Calculated properties

crystal	functional	remark	result
asymmetric 45.0° grain boundary (4 -4 1)/(-1 -14 10) (Σ99) in bcc Mo	r²SCAN + Landauer transport	this method missed its lab check	RA product 0.936 fΩ m²; mean electron reflectance with the (4 -4 1) grain as the incident side 52.3 %; mean electron reflectance with the (-1 -14 10) grain as the incident side 52.8 %; conductance per area from the Landauer formula 0.5613 ×10¹⁵ S/m²
asymmetric 43.2° grain boundary (5 -8 4)/(-10 -2 1) (Σ35) in fcc Rh	LAK + Landauer transport	the same calculation in r2SCAN missed its lab check	RA product 0.425 fΩ m²; mean electron reflectance with the (5 -8 4) grain as the incident side 49.0 %; mean electron reflectance with the (-10 -2 1) grain as the incident side 50.8 %; conductance per area from the Landauer formula 1.175 ×10¹⁵ S/m²
Σ77 (8-23)[11-2] symmetric tilt grain boundary in fcc Ir	PBEsol + Landauer transport	the same calculation in r2SCAN missed its lab check	RA product 0.424 fΩ m²; mean electron reflection probability 46.5 %; conductance per area from the Landauer formula 1.097 ×10¹⁵ S/m²
asymmetric 33.6° grain boundary (-2 -13 5)/(-3 -3 2) (Σ33) in CsCl-type RuAl	r²SCAN + Landauer transport	this method missed its lab check on pure metals' clean boundaries; a form of nearly equal energy has another resistance	RA product 1.34 fΩ m²; mean electron reflectance with the (-2 -13 5) grain as the incident side 63.7 %; mean electron reflectance with the (-3 -3 2) grain as the incident side 65.3 %; conductance per area from the Landauer formula 0.4806 ×10¹⁵ S/m²